Calculated properties

1. gas-phase ion-pair formation e⁻ + Ni(MeCp) → Ni⁺ + MeCp⁻ + e⁻: ωB97M-V//ωB97X-D3(BJ) (remark: not checked against measurements; unsure, as CCSD(T) disagrees) Eth (thermochemical, 0 K) 8.69 eV
2. the gas-phase dissociative ionization e⁻ + SnCp2 → SnCp + Cp⁺ + 2 e⁻: r²SCAN-D4//ωB97X-D3(BJ) (remark: not checked against measurements) Eth (thermochemical, 0 K) 10.81 eV
3. gas-phase dissociative ionization e⁻ + Al(nBu)Cl2 → AlCl2⁺ + nBu + 2 e⁻: r²SCAN-D4//ωB97X-D3(BJ) (remark: not checked against measurements) Eth (thermochemical, 0 K) 11.08 eV
4. SiOCl + Br⁺ + 2e⁻ channel in the electron ionization of gas-phase SiOClBr: r²SCAN-D4//ωB97X-D3(BJ) (remark: not checked against measurements) Eth (thermochemical, 0 K) 15.38 eV
5. the gas-phase dissociative electron attachment e⁻ + Co(OH) → Co + OH⁻: CCSD(T)//ωB97X-D3(BJ) (remark: not checked against measurements) Eth (thermochemical, 0 K) 1.99 eV
6. gas-phase dissociative ionization e⁻ + ZnMe(OMe) → Zn(OMe)⁺ + CH3 + 2 e⁻: CCSD(T)//ωB97X-D3(BJ) (remark: not checked against measurements) Eth (thermochemical, 0 K) 11.64 eV
7. I atom elimination from OsI₂ upon gas-phase electron capture to leave the OsI⁻ anion: ωB97M-V//ωB97X-D3(BJ) (remark: not checked against measurements; includes a large, rough spin-orbit shift) Eth (thermochemical, 0 K) 1.12 eV
8. gas-phase dissociative electron attachment e⁻ + SnMe3(NSi2H6) → SnMe2(NSi2H6) + CH3⁻: B2GP-PLYP-D3(BJ)//ωB97X-D3(BJ) (remark: not checked against measurements) Eth (thermochemical, 0 K) 2.96 eV
9. the gas-phase dissociative electron attachment e⁻ + Ir(NMe2)2 → Ir(NMe2)⁻ + NMe2: r²SCAN-D4//ωB97X-D3(BJ) (remark: not checked against measurements) Eth (thermochemical, 0 K) 2.54 eV
10. gas-phase dissociative electron attachment e⁻ + MoO2Cl(OiPr) → MoO2Cl⁻ + OiPr: B2GP-PLYP-D3(BJ)//ωB97X-D3(BJ) (remark: not checked against measurements; a ground state's spin is unsure) Eth (thermochemical, 0 K) 2.25 eV
11. Cl atom elimination from GeCl(NH₂) upon gas-phase electron capture to leave the Ge(NH₂)⁻ anion: r²SCAN-D4//ωB97X-D3(BJ) (remark: not checked against measurements) Eth (thermochemical, 0 K) 3.86 eV
12. gas-phase dissociative electron attachment e⁻ + InH2(OSiMe3) → InH(OSiMe3) + H⁻: r²SCAN-D4//ωB97X-D3(BJ) (remark: not checked against measurements) Eth (thermochemical, 0 K) 2.10 eV
13. gas-phase dissociative ionization e⁻ + MoCpH2 → MoH2⁺ (rearranged) + Cp + 2 e⁻: ωB97M-V//ωB97X-D3(BJ) (remark: not checked against measurements) Eth (thermochemical, 0 K) 10.49 eV
14. H atom elimination from TeHF upon gas-phase electron capture to leave the TeF⁻ anion: ωB97M-V//ωB97X-D3(BJ) (remark: not checked against measurements) Eth (thermochemical, 0 K) 0.47 eV
15. gas-phase dissociative electron attachment e⁻ + ZnMe(OtBu) → Zn(OtBu)⁻ + CH3: ωB97M-V//ωB97X-D3(BJ) (remark: not checked against measurements) Eth (thermochemical, 0 K) 1.55 eV
16. gas-phase reaction e + ReBr → Br⁺ + Re + 2e: CCSD(T)//ωB97X-D3(BJ) (remark: not checked against measurements; includes a large, rough spin-orbit shift; a ground state's spin is unsure) Eth (thermochemical, 0 K) 14.18 eV